Calculated properties

crystal & system & functional & remark & result \\
\hline
interstitial H inside the layer of free-standing monolayer GaS & - & r2SCAN+rVV10 & not checked against measurements & E$_{form}$ (neutral, from H$_2$ gas) 1.59 eV \\
amorphous In-Zn oxide (In:Zn = 1:1) & Zn atom (bonded to 4 O at 1.89 to 2.09 Å), defect-free, quenched sample 7 & r2SCAN meta-GGA & such values missed their lab check; a learned potential made the glass & ⁶⁷Zn quadrupole coupling constant (C_Q) 28.0 MHz; EFG tensor asymmetry 0.78 \\
O interstitial in an amorphous In-Zn mixed oxide (In:Zn = 1:3 by moles of metal) & at a site where it rests at charge 0 as a peroxide ion, with O bonded to Zn at 1.94 Å, Zn at 2.09 Å, In at 2.42 Å, and O bonded to Zn at 2.01 Å, In at 2.16 Å, Zn at 2.50 Å, Fermi level at the conduction band minimum, against ½O2 & HSE06 (relaxed in HSE06) & a learned potential made the glass; not checked against measurements, and a related check on crystals missed; one site in one model & formation energy in charge state -2 0.11 eV \\
protolytic ligand substitution of NbF$_5$(g) with CH$_3$C(O)OH(g) that produces Nb(CH$_3$C(O)O)F$_4$(g) and releases HF(g) & - & transition-state theory with Eckart tunneling on PBE0-D3(BJ)//ωB97X-D3(BJ) & the same calculation in ωB97M-V missed its lab check on rates; overstated, as the saddle lies below the reactants & log10 k$_{HPL}$ at 100 °C (k in cm³/molecule/s) -15.0; log10 k$_{HPL}$ at 200 °C (k in cm³/molecule/s) -15.0; log10 k$_{HPL}$ at 300 °C (k in cm³/molecule/s) -14.9; log10 k$_{HPL}$ at 400 °C (k in cm³/molecule/s) -14.8 \\